When Ba2SeTe [P4/mmm] is calculated with PBEsol, the energy relative to the R-3m phase is 24.44 meV per atom. We ran MACE-MPA-0 (machine-learned potential) on CY2 [P6_3/mmc, #194] and found that its energy relative to the R-3m phase is 38.85 meV per atom. When Sr2SeTe [P4/mmm] is calculated with PET-OMAD-S (machine-learned potential), the energy relative to the R-3m phase is 25.59 meV per atom. When HfMgN2 [I4_1/amd, #141] is calculated with optB88-vdW, the energy relative to the R-3m phase is -7.07 meV per atom. We ran rigid-ion Morse (force field) on ordered Sr0.5Ca0.5O [P4/mmm, #123] and found that its energy relative to the R-3m phase is 34.55 meV per atom. When CSc2 [Pnnm, #58] is calculated with MACE-MPA-0 (machine-learned potential) (remark: doubtful), the energy relative to the R-3m phase is 79.21 meV per atom. When SbSc2Te [P4/mmm, #123] is calculated with HSE06 (remark: doubtful: it includes the strain energy of another functional's geometry), the energy relative to the R-3m phase is 4.33 meV per atom. We ran RPA@r²SCAN on InS [F-43m, #216] and found that its energy relative to the R-3m phase is 417.5 meV per atom. When ordered Mg0.5Cd0.5O [Pmmn, #59] is calculated with HSE06 (remark: doubtful: it includes the strain energy of another functional's geometry), the energy relative to the R-3m phase is 9.63 meV per atom. When ordered BaS0.5Te0.5 [P4/mmm, #123] is calculated with MS0, the energy relative to the R-3m phase is 58.49 meV per atom. When AuS2Sc [R3m, #160] is calculated with r²SCANh (remark: doubtful: it includes the strain energy of another functional's geometry), the energy relative to the R-3m phase is 145.7 meV per atom.